Computed values

## bare Mo(110) versus amorphous HfO2 with 6.7 OH per nm², initial uptake of tetrakis(tert-butoxo)hafnium with no inhibitor, precursor at 10 Pa
transition-state theory on rev-vdW-DF2//r²SCAN+rVV10 (no better than guessing on published processes) results
remark: this method missed its lab check on sticking probabilities; first steps on ideal surfaces, not a film's selectivity; one patch of a glass that a learned potential made; this approach missed its lab check on selectivity; uptake on Mo(110) may be too high
log10 of the uptake rate on Mo(110) over that on HfO2 (150 °C): 0.0
log10 of the uptake rate on Mo(110) over that on HfO2 (250 °C): 0.0
log10 of the uptake rate on Mo(110) over that on HfO2 (350 °C): 0.3

## Σ59 (7-13)[11-2] symmetric tilt grain boundary in diamond-cubic Si
PBEsol results
remark: not checked against measurements
grain boundary energy: 0.654 J/m²

## orthorhombic Ru2Si (No. 62), interstitial Cl atom
LAK + defect scattering theory results
remark: not checked against measurements; a host atom left its site as it relaxed
residual resistivity in the dilute limit (averaged over directions): 55.3 μΩ cm per at.%

## β-Si3N4(0001) with NH2 and NH coverages of 6.0 and 6.0 nm⁻², band of the antisymmetric C-H stretch of CH3 bonded to N (the lower in wavenumber of 2 such; 2 modes per cell) at the reacting site after the step N-H* + Hf(NEtMe)4 → N-Hf(NEtMe)3* + HNEtMe, in-plane cell area of 1.5 nm²
r²SCAN+rVV10 results
remark: such values missed their lab check in r2SCAN+rVV10; the product may have lower forms
harmonic wavenumber (intensity-weighted mean): 2956 cm-1
anharmonic wavenumber (Morse estimate): 2823 cm-1
harmonic wavenumber with D in place of H: 2185 cm-1

## Hf0.25Zr0.75O2:Gd (Pca2₁, 12.5% cation-site substitution, 3.12% of O sites vacant for charge balance), zero stress, one Zr21Hf7Gd4O62 special quasirandom structure (SQS)
HSE06 results
remark: not checked against measurements; the polar phase is strongly distorted; a more distorted form of the stress-free polar phase is lower
mean optical permittivity: 4.49

## the aqueous cleavage of the Si-O bond of SiH2(OH)-OSiH3 (a cluster model of hydrogen silsesquioxane) by acid hydrolysis with H3O⁺, 3 further explicit waters, etchant at 1 mol/L, associative path
r²SCAN-D4/SMD//B3LYP-D4 results
remark: this method missed its lab check; probably too high, as the hydronium must stay beside the bond
Gibbs energy barrier at 25 °C (largest rise from the reactants or any minimum reached first): 77.8 kJ/mol
log10 of the Eyring rate per bond in s⁻¹ (25 °C, 1 mol/L of etchant): -0.8

## rhombohedral IGZO (ZnInGaO4) (No. 160), Ce-for-In substitution
HSE06 results
remark: a further charge may be stable; not checked against measurements
highest stable charge: 1 e
lowest stable charge: 0.00 e

## bilayer of H-MoSTe (S-Mo-Te from the bottom) on WSe2 midway between AbA BaB and AbA CbC stacking, stacking sequence read from the bottom up, capital letters denote anions, lattice-matched by strain
rev-vdW-DF2 in Quantum ESPRESSO on VASP's geometries results
remark: not checked against measurements; sensitive to the choice of valence shells
energy relative to AbA BaB stacking: 18.27 meV per unit cell

## P42/nmc-phase ZrO2 whose cation sites are 18.8% Lu and whose O sites are 4.69% vacant, the vacancies compensating the dopant, zero stress, one Zr26Lu6O61 special quasirandom structure (SQS)
r²SCAN results
remark: not checked against measurements; the tetragonal cell has distorted in this method; nearer to cubic than to tetragonal
shortest edge of the pseudocubic cell: 5.125 Å
middle edge of the pseudocubic cell: 5.151 Å
longest edge of the pseudocubic cell: 5.154 Å

## amorphous In-Ga-Zn oxide (In:Ga:Zn = 1:1:4), Zn atom (neighbours O at 1.93, 1.94 and 1.97 Å; H at 1.70 and 1.83 Å; nearest metal Zn at 2.65 Å; 1.7 Å from the defect) at an O vacancy holding two H (charge +1; as two H on metals; the missing O was bonded to 1 In and 3 Zn; nearest metals Zn at 1.8 Å, Zn at 1.9 Å, Zn at 2.1 Å, In at 2.6 Å and Ga at 3.2 Å)
HSE06 on r²SCAN geometries results
remark: a learned potential made the glass; this form is never the stable one in HSE06
net s spin on the atom (in its PAW sphere): -0.013 electrons
net p spin on the atom (in its PAW sphere): -0.010 electrons
net d spin on the atom (in its PAW sphere): 0.074 electrons

## the reaction NbCp(CO)4(g) + 11/3 SiH2I2(g) → NbSi2(s) + 5/3 SiI4(g) + 5/3 CH3CCH(g) + 4 CO(g) + 5/2 H2(g) + 2/3 HI(g)
r²SCAN+rVV10//rev-vdW-DF2 results
remark: this method missed its lab check, putting depositions too far uphill
electronic reaction energy: 4.90 eV
reaction free energy with each gas at 1 bar (200 °C): 0.96 eV
reaction free energy with each gas at 1 bar (300 °C): 0.20 eV
reaction free energy with each gas at 1 bar (400 °C): -0.55 eV

## a free-standing (011) film of 8 cation layers cut from polar orthorhombic (Pca21) Hf0.5Zr0.5O2, polar axis c, Hf and Zr in alternate planes, with 2 H2O taken up on each face per 37 Å² cell
r²SCAN+rVV10 results
remark: not checked against measurements; it may have no barrier to the lower form; sensitive to the arrangement of H; only metastable; the k-mesh can miss a band edge
ionisation energy (polarization's positive face): 4.16 eV
ionisation energy (polarization's negative face): 6.30 eV
electron affinity (polarization's positive face): 0.92 eV
electron affinity (polarization's negative face): 3.06 eV
calculated band gap (counting any surface states): 3.24 eV

## first transition state for cleavage of the Si–O bond in the SiO2 cluster model Si(OH)3-OSiH3 by OH⁻ in aqueous solution, 2 further explicit waters, etchant at 1 mol/L, associative path; at this point: Si-O forms
B3LYP-D4/C-PCM results
Si-O distance (bond to the leaving group): 1.670 Å
magnitude of the imaginary frequency: 195 cm-1
Si-O distance (forming bond): 2.368 Å
angle between the forming bond and the bond to the leaving group: 177 degrees

## hexagonal lanthanum(III) oxide, F-for-O substitution, charge 0, spin 1/2, on the O site with 6 La at a mean 2.73 Å, about C3v symmetry, nucleus: La with 7 O at 2.33 to 2.75 Å, 3.86 Å from the atom with the most spin, mean of 3 alike
PBEsol on HSE06 geometries results
remark: hardly checked against measurements for such a metal; this charge is never the stable one; the defect's images may have set the spin's place; the orbital term is left out, and may be large; the isotropic part lacks core polarization
isotropic ¹³⁹La hyperfine coupling a: 14.3 MHz
axial ¹³⁹La hyperfine coupling b (A∥ = a + 2b): 0.37 MHz

## cubic yttrium(III) oxide (No. 206), interstitial As atom, in the lowest-energy configuration along its migration path
HSE06 results
remark: a rival form or path lies close; not checked against measurements
lowest principal value of the elastic dipole (positive if it expands the crystal) (charge -1, Fermi level at the valence band top): 20.0 eV
middle principal value of the elastic dipole (positive if it expands the crystal) (charge -1, Fermi level at the valence band top): 23.2 eV
highest principal value of the elastic dipole (positive if it expands the crystal) (charge -1, Fermi level at the valence band top): 28.8 eV

## gaseous Sb(OEt)2, name: diethoxoantimony
binary-encounter-Bethe (BEB) theory on Hartree-Fock orbitals with an ωB97M-V threshold results
remark: not checked against measurements
electron-impact ionization rate coefficient (Maxwellian electrons, kT = 2 eV): 6.2e-16 m³/s
electron-impact ionization rate coefficient (Maxwellian electrons, kT = 3 eV): 3.9e-15 m³/s
electron-impact ionization rate coefficient (Maxwellian electrons, kT = 5 eV): 2.3e-14 m³/s
electron-impact ionization rate coefficient (Maxwellian electrons, kT = 10 eV): 1.2e-13 m³/s

## the reaction Ru(MeCp)2(g) + 17/2 CH3OH(g) → Ru(s) + 17/2 CO(g) + 12 CH4(g)
ωB97M(2) with measured sublimation enthalpies results
remark: the same calculation in ωB97M-V missed its lab check
reaction enthalpy at 298 K: -2.63 eV

## Li2AuGa (F-43m), r2SCAN structure
HSE06 results
product ρλ of resistivity and mean free path (constant mean free path): 8.89 ×10⁻¹⁶ Ω m²

## aqueous-phase rupture of the Si–O linkage in SiF3-OGe(OH)3, a cluster mimicking the oxide on SiGe, by the HF2⁻ anion, 3 extra explicit H2O, [etchant] = 1 M, associative pathway
ωB97M-V/C-PCM//B3LYP-D4 results
remark: this method missed its lab check
Gibbs energy of the reactant complex relative to the separated reactants (25 °C): 4.2 kJ/mol
Gibbs energy of the first intermediate relative to the separated reactants (adduct, 25 °C): -32.7 kJ/mol
Gibbs energy of the second transition state relative to the separated reactants (Si-F forms and 4 H transfers, 25 °C): -5.9 kJ/mol
Gibbs energy of the second intermediate relative to the separated reactants (adduct, 25 °C): -52.1 kJ/mol
Gibbs energy of the third transition state relative to the separated reactants (Si-O breaks, 25 °C): -30.8 kJ/mol
Gibbs energy of the product complex relative to the separated reactants (25 °C): -48.9 kJ/mol

## V_O near the interface of orthorhombic Hf0.5Zr0.5O2 with its (100) face on amorphous SiO2, site 0.4 Å inside orthorhombic Hf0.5Zr0.5O2, counted from interface 2, coordinated to 1 Hf and 1 Zr
HSE06 results
remark: one site in one model; this method missed its lab check
effective correlation energy U (charge +1): -0.14 eV

## acid–base equilibrium [Cr(C6H5N3)(H2O)5]³⁺ ⇌ H⁺ + [Cr(C6H5N3)(OH)(H2O)4]²⁺ in aqueous medium, ligand, in any protonation state: benzotriazole
r²SCAN-D4/SMD//B3LYP-D4 with no outer waters and a literature proton hydration energy results
remark: the same calculation in ωB97M-V/SMD missed its lab check; the method's mean absolute error on like measurements is 4.0 log units
pKa at 25 °C: -4.5

## acid–base equilibrium [CeCl(H2O)7]³⁺ ⇌ H⁺ + [CeCl(OH)(H2O)6]²⁺ in aqueous medium
ωB97M-V/SMD//B3LYP-D4 with no outer waters and a literature proton hydration energy results
remark: this method missed its lab check; the method's mean absolute error on like measurements is 4.1 log units
pKa at 25 °C: -9.3
standard Gibbs energy of reaction at 25 °C: -52.9 kJ/mol

## an adatom of H on free-standing monolayer 1T-PtS2
r²SCAN+rVV10 + spin-orbit coupling results
remark: such values missed their lab check
transition level above valence band (+1/0): 0.89 eV
transition level below conduction band (+1/0): 1.12 eV
transition level relative to the vacuum level (+1/0): -5.71 eV
transition level above valence band (0/-1): 1.74 eV
transition level below conduction band (0/-1): 0.28 eV
transition level relative to the vacuum level (0/-1): -4.86 eV

## cubic tantalum monocarbide, Sb-for-Ta substitution
r²SCAN results
remark: not checked against measurements
relaxation volume: 5.3 Å³
slope of the formation energy with tensile biaxial strain in the (001) plane: -181 meV/%
slope of the formation energy with tensile strain under uniaxial stress along [100]: -77 meV/%

## two-atom system of uncharged Br and Ta in free space, zero of energy at infinitely separated atoms, lowest electronic state obtained
scalar-relativistic PBE0 results
remark: not checked against measurements; lacks spin-orbit coupling, which matters here
interaction energy (1.1 Å apart): 131.2 eV
interaction energy (1.2 Å apart): 85.84 eV
interaction energy (1.3 Å apart): 55.14 eV
interaction energy (1.4 Å apart): 34.85 eV
interaction energy (1.5 Å apart): 21.40 eV
interaction energy (1.6 Å apart): 12.40 eV

## Al in place of Zr paired with a vacancy of O at the 180° domain wall on (010) in polar orthorhombic (Pca21) ZrO2, with the tetragonal pattern kept and the polar layers in register, charge +1, defect at (0, 0, 0) and (-0.25, -0.25, 0.25) of the non-polar parent's cell, 3-fold O site, one defect per 54 Å² of wall
r²SCAN+rVV10 results
remark: not checked against measurements; uncorrected for its images' field, which can attract the wall
size of its energy difference between the two domains: 0.166 eV

## TiN (amorphous), without spin polarization
r²SCAN results
remark: a learned potential made the glass
mean Bader charge of N: -1.73 e
mean Bader charge of Ti: 1.73 e

## incoming Cl atom adsorbed on Mo(110) with 8.0 Cl per nm² already on the surface, in-plane cell area 1.12 nm²
RPBE//rev-vdW-DF2 results
remark: the same calculation in rev-vdW-DF2 missed its lab check on clean surfaces; the layer rearranges into a higher form than its reference, and a lower one may exist
adsorption energy (negative if bound): -2.53 eV
change in adsorption energy from the clean surface (positive if weaker): 1.30 eV

## amorphous Al2O3 with 7.2 OH per nm², reaction O-H* + Mo(PhEt)2 → O-Mo(PhEt)(PhEt·H)* (Mo(PhEt)2 = bis(ethylbenzene)molybdenum) at a full inhibitor layer of ethanol (bound by EtOH + OH* → C2H5O* + H2O; 5.4 per nm²), 1.11 nm² cell
HSE06-D3(BJ)//r²SCAN+rVV10 results
remark: not checked against measurements; a spectator ligand has slipped on or left its metal; from a constrained structure, not a true saddle; one patch of a glass that a learned potential made; the slab has a lower form
transition-state energy (relative to the separated reactants): 2.87 eV
shift of the transition-state energy by the inhibitor (inhibited less uninhibited surface, each at its best site): 2.51 eV

## the gas-phase dissociation MoCp2Br⁻ → MoCp2 + Br⁻
ωB97M-V//ωB97X-D3(BJ) results
remark: not checked against measurements
dissociation energy at 0 K: 0.76 eV

## product complex of the gas-phase protolysis Mo(CH2CHCH2)Cp(CO)2 + HI → MoCpI(CO)2 + CH3CHCH2, 2S+1 = 1
ωB97X-D3(BJ) results
H-C distance (bond that the reaction forms): 1.10 Å
H-C Mayer bond order (bond that the reaction forms): 0.96

## Ti-doped antipolar orthorhombic Pbca Hf0.5Zr0.5O2 with 6.25% of the cation sites occupied by Ti, Hf15Zr15Ti2O64 SQS supercell, one configuration, matched to the polar phase's (001) plane at +3% biaxial strain, own lowest-energy orientation
LDA results
remark: not checked against measurements
shortest edge of the pseudocubic cell: 4.824 Å
middle edge of the pseudocubic cell: 5.125 Å
longest edge of the pseudocubic cell: 5.341 Å